Computed values

With PBEsol (partly with r2SCAN force constants) + T-matrix, we obtain for interstitial F in 3C-SiC (space group F-43m) (charge -1) (remark: not checked against measurements; the defect's scattering is probably a little low; a charged defect's resonance can depend on the cell's size) a lowest resonant phonon-scattering frequency, sharp or broad, from the scattering phase shifts of 12 THz.